Computed values

We ran r²SCAN+U on Ti2NbO5 (P4/mmm) and found that its calculated energy gap is 0.00 eV.
We ran r²SCAN+rVV10 on Ni3GaAs3 (Pmn21) and found that its calculated energy gap is 0.00 eV.